vdW-DF-cx run on Al3O6Y [C2/m, #12], -3.6% biaxial (001) strain at constant perpendicular cell length finished: electron effective mass = 0.44 mₑ